Computed values

Task: estimate the r2SCAN+rVV10 result for potassium calcium bromide (#62).
Answer: energy offset between the first and second valence bands 0.00 eV

Q: What does r²SCAN give for KBaSiO3(OH) (#4)?
A: The energy offset between the first and second valence bands is 0.00 eV.

Task: estimate the r2SCAN+rVV10 result for RbScGa2Cl6 (#146).
Answer: energy offset between the first and second valence bands 0.74 eV

Q: What does r2SCAN+rVV10 give for Li6SnI8 (#225)?
A: The energy offset between the first and second valence bands is 1.10 eV.

Task: estimate the r2SCAN+rVV10 result for KLuGeS3 (#11).
Answer: energy offset between the first and second valence bands 0.78 eV

Task: estimate the r2SCAN+rVV10 result for Rb2Na2ThTe4 (#12).
Answer: energy offset between the first and second valence bands 0.05 eV

Task: estimate the r2SCAN+rVV10 result for C29H33BNO2P (#1).
Answer: energy offset between the first and second valence bands 0.05 eV

Task: estimate the r²SCAN result for Sr7CaPd2O12 (R32).
Answer: energy offset between the first and second valence bands 0.22 eV

Q: What does r2SCAN+rVV10 give for NaGaHfBr6 (P-31c)?
A: The energy offset between the first and second valence bands is 0.58 eV.

Q: What does r2SCAN+rVV10 give for Bi2TeS2 (#160)?
A: The energy offset between the first and second valence bands is 0.37 eV.

Task: estimate the r2SCAN+rVV10 result for Tl2LaAcS4 (#10).
Answer: energy offset between the first and second valence bands 0.34 eV

Task: estimate the r²SCAN result for TlPm(SeO4)2 (C2/m).
Answer: energy offset between the first and second valence bands 0.33 eV

Task: estimate the r²SCAN result for Al2WO6 (#162).
Answer: energy offset between the first and second valence bands 0.43 eV

Q: What does r²SCAN give for RbH4Cl (#59)?
A: The energy offset between the first and second valence bands is 0.00 eV.

Task: estimate the r²SCAN result for Ca2ScAlSe5 (#36).
Answer: energy offset between the first and second valence bands 0.01 eV

Task: estimate the r2SCAN+rVV10 result for Rb2Y2ZrS6 (#12).
Answer: energy offset between the first and second valence bands 0.00 eV